Computed values

## bare GaAs (110) substrate, surface As atom (bonded to 3 Ga, and to Zr of the adsorbate; 0.2 Å below the adsorbate-free surface's top heavy atom) beside intact adsorbed Zr(NMe2)4, adsorbate coverage of 0.74 per nm²
r2SCAN on r2SCAN+rVV10 geometries results
ground-state Bader charge of As: -0.91 e
net Bader charge of the core-ionized arsenic atom, core-hole charge included: -0.88 e

## CuAu-I ordered InGaAs2 [P-4m2], Zn on Ga's site next to interstitial H, In and Ga in alternate (001) planes (the real alloy is mostly random), charge 0, atom: As with 1 H at 1.52 Å, 1 Ga at 2.46 Å and 2 In at 2.64 Å, 1.5 Å from the defect
DFT-r2SCAN results
ground-state Bader charge of As: -0.27 e
Bader charge difference Δq of As (defective minus pristine crystal): 0.42 e